Calculated properties

At the r²SCAN level, trigonal TiInSbO₆ (space group P3̄1c) shows an energy separation between the two highest valence bands of 0.00 eV.
At the r2SCAN+rVV10 level, CsAgTeS3 (space group P21/c) shows an energy separation between the two highest valence bands of 0.00 eV.
According to r²SCAN, monoclinic BaBOF₃ (space group P2₁/c) has an energy separation between the two highest valence bands of 0.00 eV.
According to r²SCAN, cubic double perovskite strontium magnesium tungstate has an energy separation between the two highest valence bands of 0.00 eV.
At the r2SCAN+rVV10 level, triclinic AuICl₆ (space group P1̄) shows an energy separation between the two highest valence bands of 0.28 eV.
According to r2SCAN+rVV10, orthorhombic C₇H₇BrOS (space group P2₁2₁2₁) has an energy separation between the two highest valence bands of 0.00 eV.
At the r²SCAN level, orthorhombic perovskite strontium zirconate (space group Pnma) shows an energy separation between the two highest valence bands of 0.00 eV.
According to r²SCAN, BiHgF5 (space group C2/c) has an energy separation between the two highest valence bands of 0.12 eV.
At the r2SCAN+rVV10 level, monoclinic C₈H₂₀AuF₆N₄P (space group C2/m) shows an energy separation between the two highest valence bands of 0.25 eV.
According to r2SCAN+rVV10, monoclinic AuRbCsAs (space group P2₁/m) has an energy separation between the two highest valence bands of 0.74 eV.
At the r²SCAN level, tetragonal Pa₂Rb₂O₅F₂ (space group I4/mmm) shows an energy separation between the two highest valence bands of 0.00 eV.
At the r2SCAN+rVV10 level, monoclinic PmTl₃Se₃ (space group P2₁/m) shows an energy separation between the two highest valence bands of 0.16 eV.